Computed values

We ran RPA@PBEsol//r2SCAN+rVV10 on HF on am-SiO2 with a surface OH concentration of 4.1×10¹⁴ cm⁻² (coverage 0.69 per nm², intact) (remark: not checked against measurements; one small patch, and a learned potential made the glass; the surface is metastable, as it has a lower form) and found that its adsorption energy (negative if bound) is -0.55 eV. We ran r2SCAN+rVV10 on the reaction N2H4 → NH2* + NH2* (dissociative adsorption) on bare Ir(111) surface (1.02 nm² cell) and found that its N-N distance at the transition state (a bond that the reaction breaks) is 1.94 Å and its lower bound on the transition state's imaginary frequency is 315 cm-1. We ran PBEsol ΔSCF on HSE06 geometries on the mean line of the regular Al atoms inside the Al0.25Ga0.75As in a stack of pseudomorphic Al0.25Ga0.75As on GaAs(001) (remark: one small model of the interface; the alloy is an ordered stand-in) and found that its core-level Al 2p binding energy (from the valence band maximum of GaAs, calibrated to one measured line) is 73.61 eV. We ran a collision-limit estimate on ωB97M(2)//PBE0-D3(BJ) on the gas-phase reaction PMe2(NiPr2) → PMe2 + NiPr2 (remark: not checked against measurements) and found that its log10 of an upper bound on the high-pressure rate constant in s⁻¹ (200 °C) is -11.9, its log10 of an upper bound on the high-pressure rate constant in s⁻¹ (300 °C) is -6.3 and its log10 of an upper bound on the high-pressure rate constant in s⁻¹ (400 °C) is -2.3.